Computed values

- HfSiTe [P4/nmm]: r2SCAN+rVV10 intraband plasma frequency 3.68 eV, RMS Fermi velocity 7.57 ×10⁵ m/s, product of resistivity and mean free path 28.9 ×10⁻¹⁶ Ω m², smallest intraband plasma frequency 1.27 eV, max. plasma freq. 4.41 eV, electrical resistivity times electron mean free path (ρ·λ) for transport along the best axis 20.6 ×10⁻¹⁶ Ω m²